DFT results

Task: estimate the B1WC result for ordered Mg₀.₇₅Zn₀.₂₅Se₀.₆₂₅S₀.₁₂₅Te₀.₂₅ (space group #42) (remark: doubtful: it includes the strain energy of another functional's geometry).
Answer: excess enthalpy over a mechanical mixture of Pmm2 Mg₃ZnSe₃Te and Pmm2 Mg₃ZnS₃Te -0.665 meV per atom